Simulation summary

At the rev-vdW-DF2 level, the band of the Si-O stretch of OH bonded to Si (mixed with the Si-O stretch of O bonded to Ru and Si; the higher in wavenumber of 2 such; one mode per cell) at the reacting site after the step O-H* + O-Ru(EtCp)* → (O)2Ru* + EtCpH (earlier: Ru(EtCp)(dmpd) binds at O-H and loses dmpd as Hdmpd; dmpd = 2,4-dimethylpentadienyl) on a-SiO₂ with 4.1 surface OH sites per nm² (lateral cell size 1.5 nm²) (remark: one small patch, and a learned potential made the glass; the product may have lower forms) shows a mean bond distance of the stretching bonds of 1.622 angstrom.